{"compound": "trigonal Ca₆SO₂Br₆", "space_group": "No. 162", "system": "on the lattice of Ca6SO2Cl6", "method": "DD-RSH-CAM", "computed E_g^dir [eV]": 6.045}
{"compound": "monoclinic C₂CuN₂Se₂", "space_group": "No. 12", "method": "HSE06+D3(BJ)", "remark": "doubtful", "computed E_gap [eV]": 0.3}
{"compound": "Sc4SbTe4", "space_group": "C2/m", "system": "+1% uniaxial strain along [001]", "method": "HSE06", "average DOS within approximately ±0.2 eV of the Fermi level [states/eV per atom]": 0.258, "strain energy [meV/atom]": 0.537, "stress along the uniaxial loading direction (positive for tension) [GPa]": 0.608}
{"compound": "tetragonal silver gallium selenide", "space_group": "No. 84", "method": "HSE06", "ρ_calc [g cm⁻³]": 4.037, "mean nearest-neighbour (NN) spacing [Å]": 2.450, "lattice parameter along the a axis [Å]": 6.615, "cell length c [Å]": 6.308, "avg. NN distance at the Ga site (4 neighbors) [Å]": 2.434, "experimental value": "AgGaSe2 (chalcopyrite, I-42d): density = 5.84 g/cm³ (X-ray)"}